Calculated properties

Compound & Theory & Remark & Result \\
\hline
amorphous Ga47In29Sn24 oxide & r2SCAN with HSE06's shift & a learned potential made the glass & real part of the refractive index at 633 nm 2.013 \\
amorphous In$_{24.6}$W$_{7.1}$Ga$_{3.9}$O$_{64.3}$ & r2SCAN+rVV10 & a learned potential made the glass & mass density (ρ) 6.817 g/cc; Young's modulus E 91.6 GPa; average number of nearest neighbors per cation 5.48; average bond length 2.076 angstrom; formation energy relative to the pure elements -1.95 eV atom⁻¹ \\
amorphous Si$_{23.9}$Al$_{7}$La$_{4.2}$O$_{64.8}$ & HSE06 hybrid DFT & a learned potential made the glass & calculated bandgap energy with band tails included 5.78 eV \\
amorphous Si$_{21.4}$Y$_{14.3}$O$_{64.3}$ & r2SCAN meta-GGA & a learned potential made the glass & static k value 9.67 \\